Calculated properties

Task: estimate the vdW-DF-cx result for rock salt CaTe (+4.5% biaxial strain in (110), no Poisson relaxation).
Answer: energy relative to the unstrained cell 34.09 meV/atom and mean in-plane stress, positive in tension 3.577 GPa

Q: What does r²SCAN+rVV10 give for rhombohedral In4GaAs3Sb2 in R3m, No. 160 (+1% equibiaxial strain in (11-20))?
A: The energy relative to the unstrained cell is 1.667 meV/atom and the mean in-plane stress, positive in tension is 0.960 GPa.

Q: What does PET-OMat-S (machine-learned potential) give for monoclinic strontium magnesium sulfide Sr5MgS6 in C2/m, No. 12 (uniaxial strain ε = +1.2% along [010])?
A: The energy relative to the unstrained cell is 0.846 meV/atom and the uniaxial stress, positive in tension is 0.858 GPa.

Task: estimate the r2SCAN result for rock-salt CaSe in Fm-3m (+1% uniaxial strain along [111]).
Answer: energy relative to the unstrained cell 0.573 meV/atom and uniaxial stress, positive in tension 0.753 GPa

Task: estimate the LDA result for trigonal magnesium zinc oxide MgZn2O3 in P3m1, No. 156 (+2% equibiaxial strain in (0001)).
Answer: energy relative to the unstrained cell 7.627 meV/atom and mean in-plane stress, positive in tension 5.333 GPa

Q: What does optB86b-vdW give for pyrite-type PdSe2 (+1.5% equibiaxial strain in (001))?
A: The energy relative to the unstrained cell is 2.501 meV/atom and the mean in-plane stress, positive in tension is 1.470 GPa.

Q: What does rVV10 give for monoclinic Sn2PtS4Se2 in C2/m, No. 12 (-1% equibiaxial strain in (100))?
A: The energy relative to the unstrained cell is 0.921 meV/atom and the mean in-plane stress, positive in tension is -0.642 GPa.

Q: What does PBEsol give for cubic AlSb (uniaxial strain ε = -3% along [111])?
A: The energy relative to the unstrained cell is 7.542 meV/atom and the uniaxial stress, positive in tension is -2.695 GPa.

Q: What does r2SCAN give for rhombohedral magnesium bismuth oxide MgBiO3 in R-3, No. 148 (-1% equibiaxial strain in (10-10))?
A: The energy relative to the unstrained cell is 2.074 meV/atom and the mean in-plane stress, positive in tension is -2.480 GPa.

Q: What does r2SCAN give for NaTl3Br4 in Cmmm (+3% uniaxial strain along [010], other dimensions held)?
A: The energy relative to the unstrained cell is 3.757 meV/atom and the uniaxial stress, positive in tension is 1.072 GPa.

Q: What does SG4 give for trigonal Ga5AlN2P4 in P3m1, No. 156 (+1.6% equibiaxial strain in (11-20))?
A: The energy relative to the unstrained cell is 5.148 meV/atom and the mean in-plane stress, positive in tension is 3.075 GPa.

Task: estimate the PET-OMat-S+D3(BJ) (machine-learned potential) result for γ-InSe (-1% equibiaxial strain in (0001)).
Answer: energy relative to the unstrained cell 1.380 meV/atom and mean in-plane stress, positive in tension -0.756 GPa